[r²SCAN+rVV10] Sillén X1 phase BiBaO₂Br: formation enthalpy = -2.2 eV atom⁻¹
[DD-r²SCANH with spin-orbit coupling] aluminium arsenate (AlAsO₄) (space group No. 82): theoretical bandgap energy = 9.6 eV
[DFT (PBEsol)] ScTiAs (space group P4/nmm): atomic volume = 17 Å³/atom
[r²SCAN, from the Fermi surface] scandium trialuminide (ScAl₃) (space group No. 166): average plasma frequency = 4.14 eV
[DFT (r2SCAN)] Hf₂YB₆ (space group No. 191), (30-32)-oriented surface: surface energy σ = 2.9 J/m2
[DFT (r2SCAN)] BaGa2O4 (space group P21): formation enthalpy = -2.4 eV atom⁻¹
[DFT (r2SCAN)] Ni₃CuO₆ (space group No. 2): formation enthalpy = -0.9 eV atom⁻¹
[r²SCAN+rVV10] PdIn36Te17Se18 (space group P3m1): atomic volume = 32 Å³/atom
[r²SCAN+rVV10] ScAsTe₃ (space group No. 11): magnetization M = 0.0 μ_B/atom
[DFT (r2SCAN)] NiCoZr (space group No. 74), (011)-oriented surface: surface energy σ = 2.2 J/m2
[DFT (r2SCAN)] In₂NiCa (space group No. 63): formation enthalpy = -0.4 eV atom⁻¹
[DFT (r2SCAN)] Sc₅O₂ (space group No. 15): magnetization M = 0.0 μ_B/atom